Calculated properties

DFT (LDA) gives a (100)-oriented Ag$_8$In$_3$ surface [C2/m, monoclinic] (13.5-Å-thick slab) a N(E) within ~0.2 eV of E$_F$ of 0.329 states/eV per atom.
DFT (r2SCAN) gives the (100) surface of Hf3Si2 [P4/mbm] (17.4 Å film) a N(E) within ~0.2 eV of E$_F$ of 0.698 states/eV per atom.
DFT (LDA) predicts that a (001)-oriented Hf$_2$CuSi$_4$ surface [Cmcm, orthorhombic] (5.5-Å-thick slab) (remark: doubtful) has a N(E) within ~0.2 eV of E$_F$ of 0.579 states/eV per atom.
HSE06+D3(BJ) gives Ba2Bi2Se5 [P-3m1] a calculated maximum bandgap in the neighbourhood of the Fermi energy of 1.097 eV and a calculated gap between the highest occupied and lowest unoccupied levels of 1.097 eV.